Formula & Symmetry & Method & Mean density of states in a window of roughly ±0.2 eV centred on EF [states/eV per atom] \\
\hline
SrPt2Cd3 & #191 & HSE06 hybrid DFT & 0.322 \\